{"compound": "amorphous SiO₂ with 4.1×10¹⁴ OH/cm²", "system": "reaction O-H* + O-Si(nPr)Cl2* → (O)2Si(nPr)Cl* + HCl (later ligand exchange; following O-H* + Si(nPr)Cl3 → O-Si(nPr)Cl2* + HCl; the grafted Si is bonded to one O of the surface), in-plane supercell area 1.45 nm²", "method": "r²SCAN+rVV10", "remark": "one patch of a glass that a learned potential made", "length of the new Si-O bond in the product [Å]": 1.66, "length of the new H-O bond in the product [Å]": 0.97}